First-principles data

## KInI2 (Pnma)
HSE06+D3 results
formation energy: -1.02 eV per atom

## Au1 Na2 P1 (Cmcm)
DFT-r2SCAN results
formation energy: -0.57 eV per atom

## Ba1 Hf6 N9 Sr2 (P3̄1m)
DFT-PBEsol results
formation energy: -1.61 eV per atom

## B3 Bi1 C3 Lu1 Pt1 Sc1 (R3)
DFT-r2SCAN results
formation energy: -0.49 eV per atom

## Co1 Mg19 O20 (P4/mmm)
r2SCAN+U results
formation energy: -2.96 eV per atom

## Al3 As1 S6 (P6₃)
DFT-r2SCAN results
formation energy: -0.94 eV per atom

## Bi2 C1 F4 O3 (Ama2)
rev-vdW-DF2 results
formation energy: -2.00 eV per atom

## Cl3 Cs2 Ge1 I1 (Pnma)
DFT-r2SCAN results
formation energy: -1.60 eV per atom

## Al10 Co1 Ga2 Sc2 (P4/mmm)
DFT-PBEsol results
formation energy: -0.35 eV per atom

## Ba4SrRh2Pd2Ge4H5F (Imm2)
DFT-PBEsol results
formation energy: -0.90 eV per atom

## O5 V2 (Cc)
r2SCAN+U results
formation energy: -2.28 eV per atom
experimental value: O5 V2 (Pmmn): formation enthalpy = -380 kcal/mol (298 K)

## In4 S1 Te2 (Pnnm)
r2SCAN+rVV10 results
formation energy: -0.42 eV per atom

## Sc5Ti3N8 (R-3m)
DFT-r2SCAN results
formation energy: -2.09 eV per atom

## O4 Si1 Ta1 (C2/m)
DFT-HSE06 results
formation energy: -2.69 eV per atom

## B4C3 (R-3m)
DFT-r2SCAN results
formation energy: 0.42 eV per atom

## ZrSi2-type TiGe₂
DFT-r2SCAN results
formation energy: -0.41 eV per atom